1. Pd₅Sb (space group Cmmm): r2SCAN g(EF) 0.54 per eV per atom